monoclinic SnBa5S6 (space group C2/m, No. 12) / PBEsol / volume: 30.4 Å³ per atom
triclinic Ti3ZrMg4O12 (space group P-1, No. 2) / PBEsol / energy of formation: -2.99 eV per atom
rhombohedral La8As3Se5 (space group R-3m, No. 166) / r2SCAN+SOC / density of states within about 0.4 eV of the Fermi level: 0.475 states/eV per atom
tetragonal AlCo6Ge (space group P4/mmm, No. 123), neutral germanium antisite on the aluminum site (Ge(Al)), 32-atom supercell, elemental reference states / PBEsol / defect formation energy: 0.47 eV
BaIrRhB2 (space group I-4m2), neutral H interstitial, 25-atom cell / r2SCAN / density of states within about 0.4 eV of the Fermi level: 0.271 states/eV per atom
trigonal Ti2Al2BaO8 (space group P-3, No. 147), (10-11) face, 8.2 Å thick film / r2SCAN+D3(BJ) / electron affinity: 2.05 eV
monoclinic Ti5HfN5 (space group C2/m, No. 12), zirconium substituting for hafnium (Zr(Hf)), substituted fraction x = 1/4 / r2SCAN / density of states within about 0.4 eV of the Fermi level: 0.465 states/eV per atom
orthorhombic RuW2HfO8 (space group Cmm2, No. 35), (010) face, 3.4 Å thick film / HSE06 (remark: doubtful: it includes the strain energy of another functional's geometry) / surface energy: 0.95 J/m²